crystal  symmetry  system  theory  remark  result
cubic Sc3SnN  Pm-3m  -  r2SCAN  -  density 5.06 g/cm³; energy above competing phases -10 meV/atom; cohesive energy 5.30 eV/atom; states at Fermi level 0.57 per eV per atom
tetragonal Ag2BeSiTe4  I-4  temperature: 300  HSE06  -  lattice thermal conductivity along c at 300 K by the Boltzmann equation in HSE06 1.69 W/(m K)
cubic Tm3GaC  Pm-3m  -  r2SCAN  4f moments left out  net moment 0.00 μB per atom
orthorhombic CaTi2O4  Cmcm  gap: HSE06  an index that was given by hand  with an index that was given by hand  mask's difference in best focus between two pitches 7.7 nm; thickness for an optical density of 3 at 193 nm 117 nm; contrast of the mask's dense lines 100 %; film's refractive index n at 193 nm 1.70; film's extinction coefficient k at 193 nm 0.91
tetragonal Li2Mg3Si2  P4_2mc  gap: own, wavelength: 589, thickness: 500  r2SCAN with independent particles and r2SCANh's gap, at long wavelengths  -  long-wave refractive index by independent particles 3.687; long-wave birefringence by independent particles 0.002
trigonal Ni4Ta2O9  P-3c1  -  r2SCAN+U  -  density 7.73 g/cm³; energy above competing phases 17 meV/atom
orthorhombic vanadium(II) oxide (VO)  Pmmn  -  harmonic phonons (r2SCAN+U, with PBEsol+U's Born charges)  -  lowest optical phonon at Γ (negative if imaginary) by r2SCAN+U 197 cm⁻¹; highest phonon at Γ without the LO shift by r2SCAN+U 472 cm⁻¹; lowest phonon among the waves that double the cell (negative if imaginary) by r2SCAN+U 137 cm⁻¹; most imaginary phonon (negative, or 0 if there is none) by r2SCAN+U 0 cm⁻¹; top of the phonon spectrum by r2SCAN+U 613 cm⁻¹; mean phonon frequency by r2SCAN+U 347 cm⁻¹
cubic UMn (110)  Fd-3m  -  PBEsol  -  work function 3.92 eV